Simulation summary

We ran HISS on H interstitial near the o-Hf<sub>0.5</sub>Zr<sub>0.5</sub>O<sub>2</sub>(100)/a-Al<sub>2</sub>O<sub>3</sub> interface (6.5 Å into the orthorhombic Hf0.5Zr0.5O2 from interface 1, bonded to 1 O at charge +1, bonded to 1 Hf + 1 Zr at charge -1) (remark: one site in one model; shallow levels aren't counted; its depth differs with its charge) and found that its preferred charge state with E<sub>F</sub> at the top of the valence band of orthorhombic Hf<sub>0.5</sub>Zr<sub>0.5</sub>O<sub>2</sub> is 1 e and its lowest-formation-energy charge state at the CBM of orthorhombic Hf<sub>0.5</sub>Zr<sub>0.5</sub>O<sub>2</sub> is -1 e.
When an ordered monolayer of the phosphonic acid C4H11O3P (R-PO(OH)2 → RPO3H* + H*, R = butyl, H* on a surface anion) on pristine RuO<sub>2</sub>(110) (2.55 molecules per nm², 1 per cell) is calculated with optB88-vdW on rev-vdW-DF2 geometries (remark: not checked against measurements; r2SCAN+rVV10's magnetism here may be an artefact; without spin, though the layer may be magnetic), the reaction energy per molecule relative to the uncoated surface and gas-phase molecules (negative = favorable) is -4.12 eV.
We ran r²SCAN+rVV10 on polar orthorhombic (Pca21) Hf0.5Zr0.5O2 with Ba on 6.25% of the cation sites and compensating vacancies on 3.12% of the O sites (clamped to the polar phase's (111) plane at 0% biaxial strain, in its own lowest orientation, one quasi-random Hf15Zr15Ba2O62 cell) and found that its mean q<sub>B</sub>(Ba) is 1.53 e, its mean q<sub>B</sub>(Hf) is 2.72 e, its mean q<sub>B</sub>(Zr) is 2.67 e and its mean q<sub>B</sub>(O) is -1.35 e.
We ran HSE06 on a substitutional Fe atom (FeC) in C (Fd-3m) (in its lowest form at each charge) (remark: it may have changed its form) and found that its (0/-1) charge transition level above the VBM at +1% strain under uniaxial stress along [110], most favorable defect orientation is 3.800 eV.
We ran transition-state theory on PBEsol with r²SCAN+rVV10's prefactor on a single cobalt adatom on the (111) surface of copper with quarter-monolayer iodine coverage (remark: not checked against measurements; the added element's arrangement is assumed) and found that its jump rate per path along the easiest diffusion direction at 25 °C is 5.8e+07 s⁻¹, its jump rate per path along the easiest diffusion direction at 100 °C is 5.1e+08 s⁻¹, its jump rate per path along the easiest diffusion direction at 250 °C is 6.1e+09 s⁻¹ and its jump rate per path along the easiest diffusion direction at 400 °C is 2.4e+10 s⁻¹.
We ran HSE06 on substitutional Zn on the In site neighboring substitutional Ti on the In site (ZnIn–TiIn) in bixbyite In<sub>2</sub>O<sub>3</sub> (Ia-3) (charge +1, spin 1/2, on the In site with 6 O at a mean 2.19 Å and the In site with 6 O at a mean 2.19 Å, about C1 symmetry, nucleus: In with 6 O at 2.15 to 2.26 Å, 2.26 Å from the atom with the most spin) (remark: a lower, rearranged state exists; the isotropic part lacks core polarization) and found that its ¹¹⁵In isotropic hyperfine constant is -58.8 MHz and its axial component of the ¹¹⁵In hyperfine tensor, (A∥ − a<sub>iso</sub>)/2 is -1.92 MHz.
When interstitial Re in amorphous Ti<sub>35</sub>Al<sub>15</sub>N<sub>50</sub> (relaxed from the largest voids, mean over sites) is calculated with PBEsol on r²SCAN geometries (remark: not checked against measurements; a learned potential made the glass), the solution energy relative to bulk Re is 1.72 eV.
We ran r2SCAN on substitutional Zr on the La site neighboring substitutional N on the O site (ZrLa–NO) in hexagonal La<sub>2</sub>O<sub>3</sub> (P-3m1) (charge +3, at a 4-fold site of O, C1 symmetry) and found that its d(N–O) at the defect is 1.366 angstrom and its net integrated spin magnetization is 1 μB.
We ran CCSD(T) with measured sublimation enthalpies and rev-vdW-DF2's formation energy of the solid on the reaction Ti(N(CH3)2)3Cp(g) + 1/2 Si2H6(g) → TiSi(s) + 3 CH3NCH2(g) + 5/2 C2H4(g) + 1/2 H2(g) and found that its ΔH<sub>r</sub> at 298 K is 3.57 eV.
When an ordered monolayer of the thiol C6H6S (R-SH → RS* + H*, R = phenyl, H* on a surface anion) on pristine (10-10) surface of wurtzite ZnO is calculated with rev-vdW-DF2 (remark: not checked against measurements; a small difference, which magnifies errors), the reaction energy per additional molecule as coverage goes from 2.39 to 2.98 nm⁻² (negative if favourable) is -2.1 eV and the reaction energy per additional molecule as coverage goes from 2.98 to 3.98 nm⁻² (negative if favourable) is -1.7 eV.
When a Ga atom (bonded to 4 O at 1.82 to 1.86 Å; 2.9 Å from the defect's centre; 0.5 Å into the amorphous InGaZn4O7 from the interface) at interstitial O (charge 0; 0.3 Å into the amorphous Al2O3 from the interface) in a stack of amorphous Al2O3 on amorphous InGaZn4O7 is calculated with PBEsol ΔSCF on HSE06 geometries (remark: atoms' shifts narrowly missed their lab check; one small model of the interface), the ΔE<sub>B</sub>(Ga 2p) relative to the same atom in the defect-free system is 0.00 eV, the initial-state Ga 2p binding energy shift relative to the same atom in the defect-free structure is -0.01 eV and the core-hole screening contribution to the Ga 2p shift with respect to the same atom in the absence of the defect is 0.01 eV.
We ran HSE06 on r²SCAN geometries on an O atom (bonded to 3 In and 1 Zn at 2.07 to 2.26 Å) in amorphous In-Ga-Zn oxide (In:Ga:Zn = 5:1:3) (defect-free, quenched sample 6) (remark: such values missed their lab check; a learned potential made the glass) and found that its oxygen-17 quadrupolar coupling C_Q is 2.50 MHz.
When gaseous AsOCl (name: chlorooxoarsenic) is calculated with binary-encounter-Bethe (BEB) theory on G0W0 levels//ωB97X-D3(BJ) (remark: not checked against measurements), the total EI cross section (12 eV) is 0.0898 Å², the total EI cross section (15 eV) is 1.07 Å², the total EI cross section (20 eV) is 3.01 Å², the total EI cross section (30 eV) is 5.69 Å², the total EI cross section (50 eV) is 7.90 Å² and the total EI cross section (70 eV) is 8.36 Å².
When the gas-phase BH<sub>2</sub>Br + AlH<sub>3</sub> ligand-exchange product complex before dissociation into BH<sub>3</sub> and AlH<sub>2</sub>Br (singlet) is calculated with ωB97X-D3(BJ), the entropy with respect to the infinitely separated reactants (298 K, 1 bar) is -137.2 J/(mol K), the bond length d_B–Al of the additional bond between the two reacting species is 2.14 angstrom, the B-Al Mayer bond order (extra bond between the reactants) is 0.40, the bond length d_B–H of the additional bond between the two reacting species is 1.29 angstrom, the B-H Mayer bond order (extra bond between the reactants) is 0.52 and the overall charge on the first reactant's atoms by Hirshfeld (stockholder) partitioning is -0.31 e.
When V/V(110), single adatom is calculated with transition-state theory on r²SCAN+rVV10 with PBEsol's prefactor (remark: this method missed its lab check on barriers; functionals disagree on its spin; the slab's magnetism may be an artefact; only a scale, as the barrier is under 3 kT), the jump rate per path along the easiest diffusion direction at 250 °C is 1.7e+11 s⁻¹ and the jump rate per path along the easiest diffusion direction at 400 °C is 3.1e+11 s⁻¹.
When SiH<sub>3</sub>SiH<sub>2</sub> on Si-terminated TaSi<sub>2</sub>(10-12) with 6.5 I atoms per nm² preadsorbed (1.53 nm² cell) is calculated with r²SCAN+rVV10//rev-vdW-DF2 (remark: the same calculation in rev-vdW-DF2 missed its lab check on clean surfaces; the surface itself rearranges; an adsorbed state may be short-lived; the search may have missed a lower arrangement of the layer; the clean surface was searched harder than the layer), the E<sub>ads</sub> − E<sub>ads</sub>(clean surface), positive if weaker is 2.25 eV.